Calculated properties

formula	symmetry	method	result
LaScMg4	F-43m	DFT (r2SCAN)	unscreened Drude plasma frequency ħω_p 3.13 eV; energy of the lowest-lying plasmon 10.95 eV; −ε_1/ε_2 at 633 nm 0.26; opaque-surface solar absorptance α_sol 35 %; daylight transmittance of a 10 nm film 25 %; average interband ε₂ between 800 and 2500 nm 45
TlBa2BiS5	Cmc2_1	hybrid DFT (HSE06)	calculated minimum direct band gap 1.68 eV; calculated E_g^SOC 1.21 eV; calculated min. direct gap (incl. SOC) 1.65 eV
Cs5CoO2Te	P4/mmm	r2SCAN+rVV10	average atomic basin volume of cesium from Bader analysis 39.1 Å³; average atomic basin volume of cobalt from Bader analysis 28.7 Å³; average atomic basin volume of oxygen from Bader analysis 16.8 Å³; average atomic basin volume of tellurium from Bader analysis 62.1 Å³
Fe2MnSi	Fm-3m	DFT (r2SCAN)	volume-normalised absorption cross-section of a small spherical particle in water over 400–700 nm 8.2 μm²/μm³; volume-normalised absorption cross-section of a small spherical particle in water over 700–1350 nm 4.7 μm²/μm³
RbCdFeCl5	C2/c	r2SCAN+U+rVV10	enthalpy of formation -1.51 eV/atom
Na5LiFe2(CO3)2(PO4)2	Pm	hybrid DFT (HSE06)	calculated minimum direct band gap 4.00 eV
Ba2MgAl	Imm2	DFT (r2SCAN)	elastic shear modulus 11.6 GPa; E 29.2 GPa; transverse contraction ratio 0.26; theoretical density 3.63 g cm⁻³; bulk modulus of elasticity 19.9 GPa; Ranganathan–Ostoja-Starzewski anisotropy index 0.96
Mg3WIr4	P4/mmm	DFT (r2SCAN)	NN Mg–Ir separation 2.65 angstrom; NN W–Ir separation 2.65 angstrom
LiGdSi	P-62m	DFT (r2SCAN)	magnetization M 0.00 μB per atom
Na5SiP3	P2_1/c	DFT (r2SCAN)	elastic tensor component C11 64.6 GPa; elastic tensor component C12 19.5 GPa; elastic tensor component C13 26.8 GPa; elastic tensor component C22 52.3 GPa; elastic tensor component C23 21.5 GPa; elastic tensor component C33 53.2 GPa
BaCuTiS3	Cmcm	DFT (r2SCAN)	Cu quadrupolar coupling constant C_Q (absolute value) 1.61 MHz; highest NQR transition frequency for Cu 0.812 MHz; V_zz(Ti) 5.43 ×10²¹ V/m²; asymmetry parameter of the electric field gradient at Ti 0.87; Ti quadrupolar coupling constant C_Q (absolute value) 32.4 MHz; highest NQR transition frequency for Ti 6.38 MHz
Sr2Pt3GeSi4	P-4m2	DFT (r2SCAN)	Bader partial charge averaged over Sr sites 1.39 e; Bader partial charge averaged over Pt sites -1.62 e; Bader partial charge averaged over Ge sites -0.25 e; Bader partial charge averaged over Si sites 0.59 e